hexagonal La₂NiPdGe₂ in P6̄m2, hexagonal by r²SCAN → interband contribution to ε2 at 3 eV 10, interband contribution to ε2 at 5 eV 7.6
tetragonal ScAu₈Zn₄ in I4/mmm, tetragonal by r²SCAN → interband contribution to ε2 at 0.5 eV 108, interband contribution to ε2 at 0.75 eV 63, interband contribution to ε2 at 1 eV 47, interband contribution to ε2 at 1.25 eV 40, interband contribution to ε2 at 1.5 eV 27, interband contribution to ε2 at 2 eV 15
rhombohedral BaCaSe₂ in R3̄m, rhombohedral by r²SCAN+rVV10 shifted to the HSE06 gap → absorption threshold for vertical transitions at α = 1 μm⁻¹ 3.31 eV, calculated absorption onset energy minus bandgap 0.61 eV, absorption threshold for vertical transitions at α = 10 μm⁻¹ 3.48 eV, direct contribution to the absorption coefficient at 589 nm 0.00 per μm, limiting efficiency of a 0.5-micrometre-thick solar cell based on the direct absorption spectrum 1.7 %
C19H24Cl2N2O9 in P1 by r²SCAN+rVV10 → formation energy from the elements -0.14 eV/atom
cubic VRhSn in F4̄3m, cubic by r²SCAN → bulk modulus 162 GPa
SrMn2O4 in Pbcm by r²SCAN+U → effective mass of electrons 2.90 m_0
rhombohedral SrMgPdZn in R3m, rhombohedral by r²SCAN → 11 component of the elastic stiffness tensor in Voigt notation 86.9 GPa, 12 component of the elastic stiffness tensor in Voigt notation 50.4 GPa, 13 component of the elastic stiffness tensor in Voigt notation 18.9 GPa, 33 component of the elastic stiffness tensor in Voigt notation 61.0 GPa, 44 component of the elastic stiffness tensor in Voigt notation 13.2 GPa, 14 component of the elastic stiffness tensor in Voigt notation -0.9 GPa
orthorhombic Y₃SbS₆ in Cmc2₁, orthorhombic by r²SCAN → average Bader volume per Y atom 14.8 Å^3, average Bader volume per Sb atom 23.2 Å^3, average Bader volume per S atom 28.8 Å^3